Nb3P (P42/n): theory against experiment

Superconducting temperature. Calculations give 2 K with PBEsol, by McMillan's formula, 1.8 K with DFT-PBEsol and 2.1 K with PBEsol, by Allen and Dynes formula. Experiment gives 1.8 K (Ti3P type (tP32)) and 1.83 K.

Band gap. Calculations give 0.00 eV with DFT-r2SCAN. Experiment gives 0 eV (Ti3P type (tP32), a metal, no gap).

Density. Calculations give 7.82 g/cm³ with DFT-r2SCAN. In the lab it is 7.875 g/cm³ (X-ray).